Simulation summary

According to PET-MAD-S 1.6 (machine-learned potential), Al7P2Bi3Sb2 in R3m has a wavenumber of the lowest-lying optical phonon at the Brillouin zone centre (negative if imaginary) of 27.96 1/cm. At the PET-OMAD-S (machine-learned potential) level, TaMoPt2 in Cmmm, #65 shows a wavenumber of the lowest-lying optical phonon at the Brillouin zone centre (negative if imaginary) of 78.40 1/cm. At the MACE-MPA-0 (machine-learned potential) level, LaAu2AgZn2 in P-3m1, #164 shows a wavenumber of the lowest-lying optical phonon at the Brillouin zone centre (negative if imaginary) of 52.01 1/cm. According to PBEsol, PtPd2Si4 in R-3m, #166 (at 3 GPa) has a wavenumber of the lowest-lying optical phonon at the Brillouin zone centre (negative if imaginary) of 21.39 1/cm. According to HSE06, Ba4Zr3PbO12 in Im-3m, #229 (remark: doubtful: two programs disagree under PBEsol) has a wavenumber of the lowest-lying optical phonon at the Brillouin zone centre (negative if imaginary) of 49.44 1/cm. At the HSE06 level, Ta4CoSi in I422, #97 shows a wavenumber of the lowest-lying optical phonon at the Brillouin zone centre (negative if imaginary) of 83.85 1/cm. At the r²SCAN level, In2GeS in R-3m shows a wavenumber of the lowest-lying optical phonon at the Brillouin zone centre (negative if imaginary) of 82.79 1/cm. In experiments on unstrained Mg2SiO4 (forsterite), the refractive index is 1.67 (at 589 nm, single value for birefringent crystal). In experiments on unstrained Mg2SiO4 (forsterite, Pnma), the size of the birefringence is 0.035 (at 589 nm, gamma minus alpha). At the PBEsol level, spinel Mg2SiO4 (-3.6% (001) biaxial strain) shows a wavenumber of the lowest-lying optical phonon at the Brillouin zone centre (negative if imaginary) of 190.0 1/cm, a relative permittivity εr (electronic contribution, averaged over directions) of 3.089, an orientationally averaged refractive index in the long-wavelength limit of 1.758 and a birefringence (ne − no) of 0.027. According to PBEsol, KCdSbCl6 in P312 (-1% biaxial strain in the (0001) plane) has a wavenumber of the lowest-lying optical phonon at the Brillouin zone centre (negative if imaginary) of 31.12 1/cm, a relative permittivity εr (electronic contribution, averaged over directions) of 3.276, an orientationally averaged refractive index in the long-wavelength limit of 1.810 and a birefringence (ne − no) of -0.187. According to r²SCAN, SrMgAl3 in I-4m2, #119 has a wavenumber of the lowest-lying optical phonon at the Brillouin zone centre (negative if imaginary) of 118.8 1/cm. According to PET-OMat-S (machine-learned potential), LaTaO4 in I41/a, #88 (+1.2% (001) biaxial strain) has a wavenumber of the lowest-lying optical phonon at the Brillouin zone centre (negative if imaginary) of 72.96 1/cm. At the GFN1-xTB (tight binding) level, epsilon-Ti2N in P42/mnm (-1% biaxial strain in the (110) plane) shows a wavenumber of the lowest-lying optical phonon at the Brillouin zone centre (negative if imaginary) of -140.5 1/cm.